Computed values

compound	system	theory	remark	Zn 1s XPS binding energy shift (initial-state approximation) referenced to the mean of all Zn sites in the defect-free film [eV]	initial-state ΔBE(Zn 1s) vs. the same atom without the defect [eV]
amorphous InGaZnO4 (cooled at 270 K/ps)	Zn atom (bonded to 4 O; 3.93 Å from the defect) (the higher in shift of 2 such) at an O vacancy holding one H (charge +1; as H on metal; the missing O was bonded to 1 In, 1 Ga and 2 Zn; nearest metals Zn at 1.6 Å, In at 2.2 Å, Zn at 2.6 Å, Ga at 3.1 Å and In at 3.4 Å)	r2SCAN	not checked against measurements; a learned potential made the glass; includes a lasting rearrangement of the glass; without the cell's charged background, about 0.2 eV higher per unit of positive charge; with the core hole its sign may differ	-0.02	-0.18